Calculated properties

wurtzite LiCl was studied in DFT (r2SCAN), where its electron effective mass in the ab plane equals 0.54 m0 and its m_e* along c equals 0.53 m0.

La3Mg5 in Cmmm, No. 65 was studied in DFT (r2SCAN), where its λ at the reflectance dip equals 460 nm and its reflectance at the dip minimum equals 53 %.

ZrTa2Nb6 in C2/m was studied in DFT (r2SCAN), where its bulk modulus equals 166 GPa.

MnCoPt6 in C2/m was studied in DFT (r2SCAN), where its Mn 3d projected DOS at the Fermi level (states/eV per Mn atom) equals 0.23, its Co 3d projected DOS at the Fermi level (states/eV per Co atom) equals 0.58 and its Pt 5d projected DOS at the Fermi level (states/eV per Pt atom) equals 0.93.

Within DFT (r2SCAN), Nb3V3Sb2 in Pmm2, No. 25 is found to have a magnetic moment per atom of 0.00 Bohr magnetons per atom.

Within r²SCAN+U, CaNiPtO4 in Imma, No. 74 is found to have a Ni quadrupolar coupling constant C_Q (absolute value) of 25.4 MHz and a highest ν_NQR(Ni) of 12.7 MHz.

Zr6CrIn2 in P-62m was studied in r²SCAN+SOC, where its μ_orb of Cr (spins ∥ a) equals -0.032 Bohr magnetons and its orbital moment μ_L of Cr with magnetisation parallel to [120] equals -0.031 Bohr magnetons.

AgCuIn2Se4 in I-42m, No. 121 was studied in r²SCAN+rVV10, where its N(E_F) equals 0.003 per eV per atom.

Ca2Au2Ga in C2/m, No. 12 was studied in DFT (r2SCAN), where its distance between the nearest gold and gallium atoms equals 2.57 Å and its distance between the nearest calcium and gold atoms equals 3.10 Å.

AcMgPbI in R-3m, No. 166 was studied in r²SCAN+rVV10 shifted to the HSE06 gap, where its refractive index extrapolated to infinite wavelength equals 3.25, its high-frequency dielectric constant equals 10.5, its real refractive index (589 nm) equals 4.32, its birefringence in the long-wavelength limit equals 0.166, its birefringence value (Δn) at λ = 589 nm equals 0.649 and its energy at which direct absorption first reaches 1 per micrometre equals 1.31 eV.

Ba2Cu2ThTe5 in C2/m, No. 12 was studied in r²SCAN+rVV10, where its electron effective mass along the b axis equals 0.33 m0, its electron effective mass along an axis tilted 3 degrees from [10−1] equals 0.35 m0 and its electron effective mass along an axis tilted 20 degrees from [101] equals 1.2 m0.

TlCaVS4 in P21/m, No. 11 was studied in r²SCAN+rVV10, where its formation energy relative to the convex hull equals 37 meV per atom, its cohesion energy equals 4.37 eV atom⁻¹, its crystallographic density D_x equals 4.05 g/cm³ and its spin-orbit-corrected formation energy per atom equals -1.230 eV atom⁻¹.

Ti4Ru in R-3m, No. 166 was studied in DFT (r2SCAN), where its formation energy equals -0.35 eV atom⁻¹.

C16H14BrNO2 in P21, No. 4 was studied in r²SCAN+rVV10, where its mean Bader atomic volume of carbon equals 9.7 Å3, its mean Bader atomic volume of hydrogen equals 6.5 Å3, its mean Bader atomic volume of oxygen equals 16.9 Å3, its mean Bader atomic volume of nitrogen equals 16.0 Å3 and its mean Bader atomic volume of bromine equals 37.4 Å3.

SrFePu2N4 in Cmcm was studied in DFT (r2SCAN), where its formation energy equals -1.14 eV atom⁻¹.

C8H6ClNO3 in P43 was studied in r²SCAN+rVV10, where its distance between the nearest hydrogen and oxygen atoms equals 0.98 Å, its distance between the nearest carbon and hydrogen atoms equals 1.08 Å, its distance between the nearest carbon and nitrogen atoms equals 1.15 Å, its distance between the nearest carbon and oxygen atoms equals 1.21 Å, its nearest-neighbour C–C distance equals 1.33 Å and its distance between the nearest carbon and chlorine atoms equals 1.81 Å.

Within DFT (r2SCAN), SrGa2Sb2O7 in R32 is found to have a n(Sb 5p) per atom summed over filled states of 1.6, an occupied Sb 5p band centre relative to the VBM of -3.02 eV, a n(O 2p) per atom summed over filled states of 5.0 and an occupied O 2p band centre relative to the VBM of -2.46 eV.

Within DFT (r2SCAN), Tb4RhIn in F-43m, No. 216 is found to have a λ at the reflectance dip of 650 nm and a reflectance at the dip minimum of 45 %.

DyCd2 in P6/mmm, No. 191 was studied in DFT (r2SCAN), where its plasma energy ħω_p equals 5.44 eV, its RMS Fermi velocity equals 6.53 ×10⁵ m/s, its electrical resistivity times electron MFP equals 11.6 ×10⁻¹⁶ Ω m², its minimum unscreened plasma frequency equals 4.83 eV, its largest intraband plasma frequency equals 6.49 eV and its ρλ product along the best axis equals 7.89 ×10⁻¹⁶ Ω m².

Within DFT (r2SCAN), Sr4(BO3)2(O2) in P-1, No. 2 is found to have a shear elastic modulus of 27.1 GPa, a modulus of elasticity of 71.0 GPa, a Poisson ratio (ν) of 0.31, a crystallographic density D_x of 4.00 g/cm³, a bulk modulus of 56.9 GPa and a universal anisotropy of 0.80.

Ca4Au3As in I4/mmm, No. 139 was studied in DFT (r2SCAN), where its unscreened Drude plasma energy equals 4.40 eV, its smallest eigenvalue of the unscreened plasma frequency tensor equals 4.33 eV, its lowest plasmon excitation energy equals 11.76 eV, its plasmonic figure of merit −ε′/ε″ at 633 nm equals 0.14, its solar-weighted absorptance of an optically thick sample equals 44 % and its visible transmittance T_vis at a film thickness of 10 nm equals 25 %.

Within r²SCAN+rVV10, Y8AuAs3Te4 in R-3m, No. 166 is found to have an Y 4d projected DOS at the Fermi level (states/eV per Y atom) of 0.69, an Au 5d projected DOS at the Fermi level (states/eV per Au atom) of 0.038, an As 4s projected DOS at the Fermi level (states/eV per As atom) of 0.003, an As 4p projected DOS at the Fermi level (states/eV per As atom) of 0.073, a Te 5s projected DOS at the Fermi level (states/eV per Te atom) of 0.005 and a Te 5p projected DOS at the Fermi level (states/eV per Te atom) of 0.071.

C28H32N6 in P-1, No. 2 was studied in r²SCAN+SOC, where its spin-orbit-induced spin splitting in the valence band equals 0.00 meV, its linear-in-k valence-band spin-splitting parameter equals 0.00 eV Å, its spin splitting Δ_CB equals 0.00 meV and its spin-splitting coefficient α for conduction electrons equals 0.00 eV Å.

Within hybrid DFT (HSE06), BaTa4O6 in P4/mmm, No. 123 is found to have a bandgap calculated with spin–orbit coupling (SOC) of 0.00 eV.